Calculated properties

## the gas-phase protolysis SiClF2CH3 + HF → SiClF3 + CH4
transition-state theory with Eckart tunneling on CCSD(T)//ωB97X-D3(BJ) results
remark: the same calculation in ωB97M-V missed its lab check on rates
log10 of the bimolecular rate constant in cm³/(molecule·s) at 100 °C (high-pressure limit): -36.6
log10 of the bimolecular rate constant in cm³/(molecule·s) at 200 °C (high-pressure limit): -31.7
log10 of the bimolecular rate constant in cm³/(molecule·s) at 300 °C (high-pressure limit): -28.6
log10 of the bimolecular rate constant in cm³/(molecule·s) at 400 °C (high-pressure limit): -26.3

## gas-phase conversion of SiF₄ to SiHCl₂SiF₃ via silylation by SiH₂Cl₂ with release of HF
transition-state theory with Eckart tunneling on PW6B95-D3(BJ)//ωB97X-D3(BJ) results
remark: not checked against measurements
log10 of the bimolecular rate constant in cm³/(molecule·s) at 100 °C (high-pressure limit): -55.0
log10 of the bimolecular rate constant in cm³/(molecule·s) at 200 °C (high-pressure limit): -46.3
log10 of the bimolecular rate constant in cm³/(molecule·s) at 300 °C (high-pressure limit): -40.6
log10 of the bimolecular rate constant in cm³/(molecule·s) at 400 °C (high-pressure limit): -36.5

## gas-phase silylation MoO2(acac)2 + SiH2Cl2 → MoO2(SiHCl2)(acac) + Hacac, Hacac: acetylacetone (enol), acac: acetylacetonate
transition-state theory with Eckart tunneling on PW6B95-D3(BJ)//ωB97X-D3(BJ) results
remark: not checked against measurements
log10 of the bimolecular rate constant in cm³/(molecule·s) at 100 °C (high-pressure limit): -40.7
log10 of the bimolecular rate constant in cm³/(molecule·s) at 200 °C (high-pressure limit): -35.3
log10 of the bimolecular rate constant in cm³/(molecule·s) at 300 °C (high-pressure limit): -31.8
log10 of the bimolecular rate constant in cm³/(molecule·s) at 400 °C (high-pressure limit): -29.4

## homogeneous gas-phase protolytic reaction between ZrClI₃ and HI producing ZrI₄ and HCl
transition-state theory with Eckart tunneling on CCSD(T)//ωB97X-D3(BJ) results
remark: the same calculation in ωB97M-V missed its lab check on rates; its basis overbinds saddles with such heavy atoms, so the barrier is probably too low
log10 of the bimolecular rate constant in cm³/(molecule·s) at 100 °C (high-pressure limit): -18.6
log10 of the bimolecular rate constant in cm³/(molecule·s) at 200 °C (high-pressure limit): -17.5
log10 of the bimolecular rate constant in cm³/(molecule·s) at 300 °C (high-pressure limit): -16.7
log10 of the bimolecular rate constant in cm³/(molecule·s) at 400 °C (high-pressure limit): -16.2